Q: What does r²SCAN+U give for Li₆V₂OF₁₁ [P1, triclinic]?
A: The site-resolved magnetic moment (O) is -0.13 Bohr magnetons.